DFT results

| compound | system | functional | remark | energy relative to Ab Bc stacking [meV per unit cell] | interlayer separation measured between the facing planes of atoms [Å] |
|---|---|---|---|---|---|
| a parallel bilayer of BN in Ab Ab stacking | at -4% biaxial strain, sites lettered from the bottom, anions in capitals | DFT (LDA) | not checked against measurements | 22.62 | 3.536 |